At the B3LYP-D4/C-PCM level, the second transition state in the aqueous cleavage of the Si-Br bond of Si(SiH3)3-Br (a cluster model of silicon after a halogen's etch) by water (2 further explicit waters, in pure water, associative path; at this point: Si-Br breaks and H transfer) shows a length of the Si–Br bond to the leaving group of 2.928 Å and an absolute value of the imaginary frequency of 493 cm^-1. According to HSE06 on r2SCAN geometries, a recoiling C atom in silicon carbide (SiC) in P63mc, #186 (4H polytype, on one of the polytype's inequivalent sites, bonded to 4 Si, 192-atom cell at 0 K, kicked about 3° off [0001], 68° from pointing at a bonded neighbour, on a line that passes 0.2 Å from the Si atom 3.1 Å ahead, one trajectory after a recoil of 97.2 eV) (remark: not checked against measurements) has a stored energy E_stored of the displacement damage after structural relaxation of 17.79 eV. At the r2SCAN on HSE06 geometries level, a defect pair of a F-for-N substitution and a Mn-for-Ga substitution in gallium(III) nitride (GaN) (charge +1, spin 5/2, about Cs symmetry, nucleus: Ga with 4 N at 1.92 to 1.96 Å, 3.08 Å from the atom with the most spin, mean of 2 alike) shows a net unpaired spin inside the atomic Voronoi polyhedron of 0.009 electrons. At the ωB97M-V/SMD//B3LYP-D4 level, the aqueous cleavage of the Si-Br bond of Si(SiH3)3-Br (a cluster model of silicon after a halogen's etch) by water (6 further explicit waters, in pure water, associative path) (remark: this method missed its lab check; rough, as its top isn't a saddle) shows an activation free energy at 25 °C (largest rise from the reactants or any earlier minimum) of 25.6 kJ mol⁻¹ and a log10 k (Eyring, per bond, k in s⁻¹, 25 °C, pure water) of 8.3. According to RPBE//rev-vdW-DF2, the reaction NiCp2(g) + 20 H2O(g) → Ni(s) + 10 CO2(g) + 25 H2(g) (remark: this method missed its lab check, putting depositions too far uphill) has an electronic energy of reaction of 6.24 eV, a Gibbs free energy of reaction at 200 °C and 1 bar partial pressure of each gas of -4.91 eV, a Gibbs free energy of reaction at 300 °C and 1 bar partial pressure of each gas of -6.34 eV and a Gibbs free energy of reaction at 400 °C and 1 bar partial pressure of each gas of -7.83 eV. According to r2SCAN, an O atom (bonded to 1 In and 2 Ga; 1.75 Å from the defect) at interstitial H (charge -1; as a hydroxyl; nearest metals Ga at 2.3 Å, Ga at 2.3 Å, Ga at 2.7 Å, In at 2.8 Å and In at 2.9 Å) in amorphous In-Ga-Zn-O (In:Ga:Zn = 2:3:1) (remark: such values missed their lab check; a learned potential made the glass; metals trap two of the electrons, and in HSE06 such forms are almost never as stable as charge +1) has an electric quadrupole coupling constant C_Q of the O-17 nucleus of -4.60 MHz and a η_Q of 0.62. At the RPBE//rev-vdW-DF2 level, N2H4* → NH2NH* + H* on Cp-precovered Rh(211) (1.7 Cp/nm²) (1.78 nm² cell) (remark: the search may have missed a lower arrangement of the layer; the clean surface's cell may differ in width) shows a ΔE_TS relative to the clean surface (gas-phase reference for both) of 0.29 eV. According to HSE06, a defect pair of a Hf-for-La substitution and an O monovacancy in hexagonal lanthanum(III) oxide in P-3m1, #164 (charge -2, spin 3/2, on the O site with 4 La at a mean 2.39 Å, about C3v symmetry, nucleus: Hf with 3 O at 2.02 Å, part of the defect, 3.41 Å from the atom with the most spin) (remark: the ground state is unsure) has a net unpaired spin inside the atomic Voronoi polyhedron of 0.232 electrons, a spin-up minus spin-down s occupation in the atom's PAW sphere of -0.006 electrons, an atomic p spin population ρ_p (PAW sphere) of 0.006 electrons and an integrated d spin density inside the atomic PAW sphere of 0.111 electrons. According to r2SCAN on HSE06 geometries, Fe on B's site in BN in F-43m (charge -1, spin 2, about D2d symmetry, nucleus: N with 4 B at 1.56 to 1.59 Å, 3.0 Å from the atom with the most spin, mean of 8 alike) (remark: in a test radical the isotropic part was over 25% off the all-electron value) has an isotropic ¹⁴N hfcc of 0.48 MHz and an axial part b of the ¹⁴N hyperfine interaction (A∥ = a_iso + 2b) of 0.21 MHz. At the HSE06 level, interstitial O near the SiO2/Si(001) interface with 1.5% in-plane biaxial tension (5.1 Å into the amorphous SiO2 from interface 2, bonded to 1 O + 1 Si at charge 0, bonded to 2 Si at charge -2, Fermi level at the VBM of Si, against O2 molecules) (remark: one site in one model; not checked against measurements) shows a formation energy for a defect charge of 0 of 1.40 eV. According to rev-vdW-DF2, Sn in place of one Si atom 4.5 Å below the Si-terminated hexagonal MoSi2(10-11) surface has a h_Sn above the clean-surface top atomic plane of -4.48 Å, an off-center displacement of Sn of 0.05 Å, a shortest Sn–Mo distance of 2.65 Å, a shortest Sn–Si distance of 2.68 Å, a Bader charge of the tin atom of 0.15 e and a maximum host-atom displacement of 0.21 Å. According to optB88-vdW//rev-vdW-DF2, Hf(HF)NF3 adsorbed on Hf/N-terminated HfN(100) (remark: the same calculation in rev-vdW-DF2 missed its lab check) has a formation energy (reference phases: Hf(s), HF(g), NH3(g), H2(g)) of -9.72 eV. According to HSE06 at r2SCAN's lattice, a defect pair of a Ta-for-Hf substitution and H at an interstitial site in monoclinic hafnium dioxide (charge -1, C1 symmetry, local vibrational mode: the 3rd highest of 3) has a harmonic frequency of 999 cm^-1. According to r2SCAN+rVV10, a C atom (in C2H3O; bonded to 3 H and C) of reacted acetic acid (split into C2H3O (on Ta), O (on Ta) and H (on Ta)) on bare θ-TaN(0001), ending in Ta (coverage 1.12 per nm²) (remark: the surface is metastable, as it has a lower form; other products may be lower) has a C–H bond length of 1.09 Å, a d(C–C) of 1.50 Å and a vertical distance above the highest heavy atom of the adsorbate-free surface of 2.9 Å. According to r2SCAN+rVV10, polar orthorhombic (Pca21) HfO2 with Eu on 6.25% of the cation sites and compensating vacancies on 1.56% of the O sites (stress-free, one quasi-random Hf30Eu2O63 cell, uniform polarization reversal with the polar and spacer layers swapping roles) has a mean anion displacement relative to the cations of 0.537 Å and a path-averaged Z* per anion of -1.94 e. At the r2SCAN molecular dynamics level, one impact of a neutral 25 eV Ar atom on Ge(100)-2×1 fully covered by Cl-Ge-Ge-Cl dimers (incident along the normal, aimed at a point 0.1 Å from the highest Ge atom, on a line that passes 0.70 Å from Cl 2.0 Å above the top and 0.10 Å from Ge at the top, slab at 0 K, depths below the host's highest atom, negative above it) (remark: one trajectory, not a mean) shows a projectile depth at 41.6 fs of -2.70 Å, a projectile depth at 57 fs of -2.42 Å, a projectile depth at 92.3 fs of -2.29 Å, a projectile depth at 128.6 fs of -2.47 Å, a projectile depth at 209.6 fs of -3.20 Å and a projectile depth at 251.6 fs of -3.71 Å.